Calculated properties

1. tetragonal Zn₄Cu₃La₂Mg in P-4m2, tetragonal, neutral copper antisite on the magnesium site, 40-atom host supercell: HSE06 density of states within about 0.4 eV of the Fermi energy 0.603 states/eV per atom
2. Hf3N in P6322, neutral N vacancy, 24-atom cell: HSE06 density of states within about 0.4 eV of the Fermi energy 0.375 states/eV per atom
3. cubic InYb₃C in Pm-3m, cubic, substitutional tin impurity at the indium site, 1 out of 8: r²SCAN (remark: doubtful) density of states within about 0.4 eV of the Fermi energy 5.454 states/eV per atom
4. trigonal Ga₃CoSc₃Ge₂ in P31m, trigonal, substitutional aluminum impurity at the germanium site, 1 out of 6: HSE06 density of states within about 0.4 eV of the Fermi energy 0.206 states/eV per atom
5. TiPd9Al2 in P4/mmm, Ag substituting for Pd (site 3 of 4), 1 in 36: r²SCAN density of states within about 0.4 eV of the Fermi energy 0.542 states/eV per atom
6. 1T-ZrTe₂ in P-3m1, trigonal, substitutional titanium impurity at the zirconium site, 1 out of 9: OFR2 density of states within about 0.4 eV of the Fermi energy 0.312 states/eV per atom
7. orthorhombic Zn₃AuSr₂ in Fmmm, orthorhombic, substitutional cadmium impurity at the zinc site (site 2 of 2), 1 out of 18: r²SCAN density of states within about 0.4 eV of the Fermi energy 0.592 states/eV per atom
8. trigonal Ni₃Ru₅ in P3m1, trigonal: PBEsol+SOC density of states within about 0.4 eV of the Fermi energy 1.218 states/eV per atom
9. ScIrRh6 in Fm-3m, Lu substituting for Sc, 1 in 4: PBEsol density of states within about 0.4 eV of the Fermi energy 0.911 states/eV per atom
10. tetragonal Tl₂CuAgCl₆ in I4/mmm, tetragonal, neutral thallium antisite on the chlorine site (site 1 of 2), 30-atom host supercell: BLYP density of states within about 0.4 eV of the Fermi energy 0.282 states/eV per atom
11. WTiMo2S8 in P3m1, neutral S vacancy (site 2 of 8), 36-atom cell: HSEsol+SOC density of states within about 0.4 eV of the Fermi energy 0.110 states/eV per atom
12. MoIr3 in P63/mmc: r²SCAN density of states within about 0.4 eV of the Fermi energy 0.617 states/eV per atom
13. rhombohedral Mn₃RuS₆ in R-3, rhombohedral, neutral manganese vacancy defect (site 1 of 2), 30-atom host supercell: PBEsol (remark: not the ground state) density of states within about 0.4 eV of the Fermi energy 0.519 states/eV per atom, spin polarization near EF -16.55 %, total spin magnetic moment of the cell 18.08 μ_B, maximum site-projected spin moment 2.373 μ_B
14. epsilon carbide (Fe₃C), neutral oxygen interstitial, 24-atom host supercell: LDA+U density of states within about 0.4 eV of the Fermi energy 0.489 states/eV per atom, spin polarization near EF -50.65 %, total spin magnetic moment of the cell 48.46 μ_B, maximum site-projected spin moment 2.900 μ_B
15. triclinic Ru₂Ti₃Hf₅ in P1, triclinic: HSE06 density of states within about 0.4 eV of the Fermi energy 0.792 states/eV per atom
16. monoclinic CoHf₂Sb in P2₁/m, monoclinic: HSEsol density of states within about 0.4 eV of the Fermi energy 0.431 states/eV per atom
17. triclinic W₂NCl₈ in P-1, triclinic, substitutional fluorine impurity at the chlorine site (site 4 of 4), 1 out of 24: r2SCAN+rVV10 density of states within about 0.4 eV of the Fermi energy 0.452 states/eV per atom
18. tetragonal Au₅Ba₂Ge₃ in P-4m2, tetragonal, neutral gold vacancy defect (site 2 of 4), 30-atom host supercell: r²SCAN density of states within about 0.4 eV of the Fermi energy 0.325 states/eV per atom
19. TaNi6In in P4/mmm, Ag substituting for Ni (next to 2 In, 8 Ni and 2 Ta), 1 in 24: PBEsol density of states within about 0.4 eV of the Fermi energy 0.427 states/eV per atom
20. tetragonal Al₆Cu₂IrRu₃ in P4mm, tetragonal, neutral ruthenium vacancy defect (site 3 of 3), 48-atom host supercell: PBEsol density of states within about 0.4 eV of the Fermi energy 0.408 states/eV per atom
21. orthorhombic Pt₃Ti₃Sc₂Y in Amm2, orthorhombic: rVV10+SOC density of states within about 0.4 eV of the Fermi energy 1.071 states/eV per atom, formation energy referenced to the P-62m phases of ScTiPt and YTiPt 4.103 meV atom⁻¹
22. orthorhombic W₂TaB₄ in Immm, orthorhombic: SCAN+rVV10 density of states within about 0.4 eV of the Fermi energy 0.295 states/eV per atom
23. tetragonal AlHf₂Ge₄ in P-4m2, tetragonal, substitutional zinc impurity at the aluminum site, with 12.5% zinc: r2SCAN+SOC density of states within about 0.4 eV of the Fermi energy 0.263 states/eV per atom
24. monoclinic SnSi₄C₂Ge₃ in Cm, monoclinic, neutral interstitial carbon, 30-atom host supercell: HSE06 density of states within about 0.4 eV of the Fermi energy 0.100 states/eV per atom